Calculated properties

Calculations on the band of the O-H stretch of weakly hydrogen-bonded OH bonded to Si (the 2nd highest in wavenumber of 3 such; one mode per cell) at the reacting site after the step Hf-O-H* + ZrCl4 → Hf-O-ZrCl3* + HCl (earlier: HfCl4 binds at O-H and loses Cl as HCl, then H2O replaces the grafted group's Cl with OH, releasing HCl (three times)) on α-cristobalite SiO2(101) with 4.9 single silanols per nm² (1.6 nm² cell) with DFT (PBEsol) (remark: not checked against measurements; the product may have lower forms; rough, from few k-points) yield an in-plane infrared intensity I_x + I_y per cell of 500 km/mol.